1. clean (-111) face of ZrO2 in the monoclinic phase, surface Zr atom (bonded to 6 O, and to N of the adsorbate; 0.9 Å below the adsorbate-free surface's top heavy atom; one of 3 alike) beside reacted Zr(NMe2)4 (split into C6H18N3Zr (on O and Zr) and C2H6N (on Zr)), coverage 0.75 per nm²: PBEsol ΔSCF on r²SCAN+rVV10 geometries (remark: its lab check passed, but had no case like this; its calibration, in a metal, may not carry over; other products may be lower; less sure for a transition metal in a compound) Zr 3d5/2 binding energy (referenced to the vacuum level of the adsorbate-free surface, calibrated to one measured line) 186.26 eV
2. dissociative (e,2e) ionization of gas-phase HfCl3(NH3) to NH3⁺ and neutral HfCl3: B2GP-PLYP-D3(BJ)//ωB97X-D3(BJ) (remark: not checked against measurements) thermodynamic energy threshold E_thr at 0 K 11.07 eV
3. wurtzite GaN (space group P63mc), Ga on N's site, charge -1, spin 1/2, about Cs symmetry, nucleus: Ga with 3 N at 1.97 to 1.98 Å and 1 Ga at 2.20 Å, 2.2 Å from the atom with the most spin: DD-PBE0 on HSE06 geometries e²qQ/h for ⁶⁹Ga -27.2 MHz, Voronoi spin population of the atom 0.013 electrons
4. amorphous SiO2 with 4.1 OH per 100 Å² of surface, reaction O-H* + MoO2Br2 → O-MoO2Br* + HBr at a full inhibitor layer of acetic acid (bound by AcOH + OH* → C2H3O2* + H2O; 3.4 per nm²), less one molecule per cell,, 1.45 nm² cell: rev-vdW-DF2//r²SCAN+rVV10 (remark: not checked against measurements; one patch of a glass that a learned potential made; the slab has a lower form) energy of the transition state with respect to the separated reactants 0.21 eV, Ea from the adsorbed state 0.84 eV, ΔETS = ETS(with inhibitor) − ETS(without inhibitor), best site on each surface 0.06 eV, ΔE, separated reactants → adsorbed products -0.13 eV, ΔE_rxn (separated reactants → separated products) 0.21 eV
5. amorphous Si3N4 with 4.3 NH2 and 4.3 NH per nm², reaction N-H* + SiH2(NEt2)2 → N-SiH2(NEt2)* + HNEt2 (SiH2(NEt2)2 = bis(diethylamino)silane), 2.33 nm² cell, gas at 10 Pa: transition-state theory on ωB97M-V//r²SCAN+rVV10 (remark: r2SCAN+rVV10 missed its lab check on sticking probabilities; its edge-sharing tetrahedra may be unusually reactive; one patch of a glass that a learned potential made; the slab has a lower form) log10 of the net rate per site in s⁻¹ at 150 °C, ignoring competing reactions -9.7, log10 of the net rate per site in s⁻¹ at 250 °C, ignoring competing reactions -8.5, log10 of the net rate per site in s⁻¹ at 350 °C, ignoring competing reactions -7.6, log10 of the net rate per site in s⁻¹ at 450 °C, ignoring competing reactions -7.0
6. gaseous C2N2, name: cyanogen: B2GP-PLYP-D3(BJ)//ωB97X-D3(BJ) ionization energy without geometry relaxation 13.66 eV, AIE 13.40 eV, AEA 0.30 eV
7. rhodium (Rh) (space group Fm-3m), P trapped at a vacancy, P next to 12 Rh: RPBE on rescaled r²SCAN geometries (remark: not checked against measurements; it has a very soft mode at the vacancy, so its vibrations are rough) P–vacancy binding energy (relative to interstitial P, positive for attraction, with r2SCAN ZPE correction) 2.51 eV
8. amorphous InGaZnO4 of low density (4.75 g/cm³), Ga atom (bonded to 4 O; 3.63 Å from the defect) at interstitial H (charge +1; as a hydroxyl; nearest metals In at 2.5 Å, In at 2.5 Å, Zn at 2.6 Å, In at 2.7 Å and In at 2.7 Å): r²SCAN (remark: such values missed their lab check; a learned potential made the glass) quadrupole interaction constant C_Q of the ⁷¹Ga nucleus 21.3 MHz, asymmetry parameter η of the electric field gradient tensor 0.83
9. clean (100) surface of silicon with p(2×2) ordering of buckled dimers, intact adsorbed C2H4, coverage 0.85 per nm²: r²SCAN on r²SCAN+rVV10 geometries vacuum level with the adsorbate relative to that of the adsorbate-free surface -0.40 eV
10. rutile tin dioxide, S-on-O substitution: HSE (remark: the host's gap may be too narrow) ε(4+/0) − Ev 1.33 eV, Ec − ε(4+/0) 1.53 eV
11. SnF3⁻ (aq), trigonal pyramidal, singlet: B3LYP-D4/C-PCM with no outer waters ZPE correction 10.3 kJ mol⁻¹, harmonic frequency ω of the symmetric stretching vibration of the bonds around Sn 434 cm⁻¹, Sn coordination number 3
12. single-layer CuInP2S6 with the CuInP2S6 structure, at +4% biaxial strain, relaxed from a polar start, dipole pointing up: PBEsol with spin-orbit coupling (remark: not checked against measurements) VBM at K relative to the vacuum level above -5.938 eV, E_CBM(Γ) − E_vac (top side) -4.644 eV